compound; system; theory; remark; dissociation constant (pKa, 25 °C); standard Gibbs energy of reaction (Δ_rG°) at 25 °C [kJ mol⁻¹]
dissociation of aqueous [MoO₂(C₂HO₄)₂(H₂O)] into H⁺ and [MoO₂(C₂H₂O₄)(C₂O₄)(OH)]⁻; ligand, in any protonation state: oxalate; ωB97M-V/SMD//B3LYP-D4 with 12 explicit outer waters; "this method missed its lab check; the method's mean absolute error on like measurements is 1.6 log units"; -4.0; -22.8
the aqueous equilibrium [Y(NO3)(H2O)7]²⁺ ⇌ [Y(NO3)(OH)(H2O)5]⁺ + H2O + H⁺; ligand, in any protonation state: nitrate; ωB97M-V/SMD//B3LYP-D4 with 12 explicit outer waters; "this method missed its lab check; the method's mean absolute error on like measurements is 1.6 log units"; 8.3; 47.5